First-principles data

We ran OFR2 on Nb1 V4 W1 (F-43m) (on the lattice of MnWV4) and found that its electronic DOS in a window of about ±0.2 eV centered on the Fermi energy is 0.458 states/eV per atom. We ran DFT-LDA on C11b Ti$_{2}$Pd and found that its electronic DOS in a window of about ±0.2 eV centered on the Fermi energy is 0.607 states/eV per atom and its average band velocity magnitude at E$_{F}$ is 4.191 10⁵ m/s. When PbTaF6 (R-3) is calculated with GGA-PBEsol, the electronic DOS in a window of about ±0.2 eV centered on the Fermi energy is 0.474 states/eV per atom. When In2O (P63mc) (on the lattice of Sc2O) is calculated with r2SCAN meta-GGA, the electronic DOS in a window of about ±0.2 eV centered on the Fermi energy is 0.289 states/eV per atom.